- M'-type GdTaO$_{4}$: HSE theoretical electronic band gap 5.67 eV